Q: What does DFT-HSE06 give for Ba2SnPb3O6 (P1) (remark: doubtful: it includes the strain energy of another functional's geometry)?
A: The energy of mixing from BaSn2O3 and BaPb2O3 in the C2/c structure is -5.455 meV/atom.